Simulation summary

formula; case; theory; remark; log10 of the net rate per site in s⁻¹, ignoring competing reactions (150 °C); log10 of the net rate per site in s⁻¹, ignoring competing reactions (250 °C); log10 of the net rate per site in s⁻¹, ignoring competing reactions (350 °C)
bare TiN(100) surface; "reaction HfCl4 → HfCl4* (between the inhibitors) at a full inhibitor layer of butanal (bound by butanal → C4H7O* + ½ H2; 5.6 per nm²), less one molecule per cell,, in-plane cell area 1.78 nm², pressure of the gas 10 Pa"; transition-state theory on rev-vdW-DF2//r2SCAN+rVV10; "not checked against measurements; from a constrained structure, not a true saddle; the top may be a constrained point on the way into the layer; with estimated vibrations"; -1.2; -1.1; -1.7